DFT results

4H-SiC, complex formed by substitutional Cl on the C site and a Si vacancy (ClC–VSi), 4H, charge state 0, S = 1/2, hexagonal C and quasi-cubic Si sites, approximately C1 symmetry by hybrid DFT (HSE06) => net spin magnetization summed over all C sites 0.95 electrons, net spin magnetization summed over all Cl sites 0.01 electrons, net spin magnetization summed over all Si sites 0.04 electrons